Calculated properties

At the r²SCAN, for its lowest face level, Sr₆YAl(BO₃)₆ [R3̄] shows an E_surf of 1.01 J m-2 and a surface ionization energy of 5.28 eV.

According to HSE, Ca₃MoO₆ [P2₁/c] has a volume per atom of 12.8 Å³/atom.

At the r²SCAN level, ordered Mg₀.₇₅Zn₀.₂₅O [Cm] shows a computed E_g of 3.21 eV.

According to r²SCAN, TiFe₅ [F4̄3m] has an area-weighted mean surface energy from the Wulff construction of 2.50 J m-2, a flatness of the minimum-surface-energy crystal shape of 1, an elongation of the Wulff polyhedron of 1, a Wulff shape sphericity Ψ of 0.98 and a formation energy ΔE_f for a 5 nm crystallite of 0.139 eV per atom.